Simulation summary

Within optB86b-vdW, a Cd_Ga center (4-fold site) in Al4Ga3ZnSr2 [P-4m2] (substitution level 1/12) is found to have a DOS within ~0.4 eV of EF of 0.269 states/eV per atom.
Within vdW-DF2, Ni4Ca2PAs3 [C222] is found to have a DOS within ~0.4 eV of EF of 0.657 states/eV per atom.
Within HSE06, Al3Pt2Ni2Si5 [Fmm2] (remark: doubtful) is found to have a DOS within ~0.4 eV of EF of 0.204 states/eV per atom.
Within HISS, a Ca_Ir center in D019 Ir3Mo (substitution level 1/18) is found to have a DOS within ~0.4 eV of EF of 0.470 states/eV per atom.
Within mBEEF, Ir3Si [I4/mcm] is found to have a DOS within ~0.4 eV of EF of 0.572 states/eV per atom.
A neutral Si vacancy (next to 8 Mo and 2 Si) in TaMo4Si3 [C2/c] (32-atom cell) was studied in HSE06, where its DOS within ~0.4 eV of EF equals 0.476 states/eV per atom.
A V_Zn⁰ center (9-fold site) in Zn3ScMg [P2_1/m] (supercell of 40 atoms) was studied in HSEsol, where its DOS within ~0.4 eV of EF equals 0.399 states/eV per atom.
Ag [Fm-3m] was studied in AM05 (remark: doubtful), where its DOS within ~0.4 eV of EF equals 0.291 states/eV per atom.
An Au_Ta center (site 1 of 2) in 4Hb-TaSe2 (25% Au doping) was studied in r²SCAN+D3(BJ), where its DOS within ~0.4 eV of EF equals 0.618 states/eV per atom.
Within r2SCAN, a Lu_Pt center (next to 10 Pt and 2 Ti) in Pt8Ti [I4/mmm] (substitution level 1/24) is found to have a DOS within ~0.4 eV of EF of 0.691 states/eV per atom.
Br substituting for Te (site 3 of 3) in Au2GaTe3 [Cc] (1 in 18) was studied in optB88-vdW, where its DOS within ~0.4 eV of EF equals 0.371 states/eV per atom.
Within PBEsol, an O_N center (next to 4 Hf and 2 Zr) in TiZr3HfN5 [I4mm] (substitution level 1/25) is found to have a DOS within ~0.4 eV of EF of 0.365 states/eV per atom.
Within LDA, Pb2AuCa [P4/nmm] is found to have a DOS within ~0.4 eV of EF of 0.479 states/eV per atom.
Within PBEsol, Sn3Cu2Zn2SiP8 [C2] is found to have a DOS within ~0.4 eV of EF of 0.353 states/eV per atom and a ΔE_mix vs. C2 Zn4Sn3SiP8 and C2 Cu4Sn3SiP8 of 12.37 meV per atom.
Within r²SCAN+SOC, In3AgZr5 [P6_3/mcm] is found to have a DOS within ~0.4 eV of EF of 0.844 states/eV per atom.
Within PBEsol, a Zn_Ti center in antiperovskite AlTi3C (substitution level 1/24) is found to have a DOS within ~0.4 eV of EF of 0.642 states/eV per atom.
Within HSE06, a neutral Pd vacancy in MnPdP [P4/nmm] (24-atom cell) is found to have a DOS within ~0.4 eV of EF of 0.330 states/eV per atom, an electron spin polarization in an energy window around EF of 9.55 %, a total magnetic moment per cell of 20.95 μ_B and a highest spin moment of any atom of 3.062 μ_B.
Co substituting for Cu in Y4RuCu2Zn [R-3m] (1 in 8) was studied in PBEsol, where its DOS within ~0.4 eV of EF equals 0.678 states/eV per atom.
Fe substituting for Ni in Ni3In [P63/mmc] (1 in 18) was studied in HSE06, where its DOS within ~0.4 eV of EF equals 0.320 states/eV per atom, its electron spin polarization in an energy window around EF equals -25.52 %, its total magnetic moment per cell equals 12.84 μ_B and its highest spin moment of any atom equals 3.376 μ_B.
Within SG4, Nb5Se4 [I4/m] is found to have a DOS within ~0.4 eV of EF of 0.545 states/eV per atom.
Within r2SCAN, Cu3Pd4As [I4/mmm] is found to have a DOS within ~0.4 eV of EF of 0.399 states/eV per atom.
A Mn_Mo center (site 1 of 2) in Mo3WNb4 [P4/mmm] (substitution level 1/12) was studied in HSE06, where its DOS within ~0.4 eV of EF equals 0.569 states/eV per atom.
Within SCAN+rVV10, a Pt_Si⁰ center (4-fold site) in Pt4Sr2Si3 [C2] (supercell of 36 atoms) (remark: doubtful: the cells may differ in a second way, such as a distortion that only some of them made, so their differences needn't come from the stated change) is found to have a DOS within ~0.4 eV of EF of 0.424 states/eV per atom.
Within LAK, a V_Zr⁰ center (6-fold site) in TaZr5Ge4 [P4/m] (supercell of 30 atoms) is found to have a DOS within ~0.4 eV of EF of 0.582 states/eV per atom.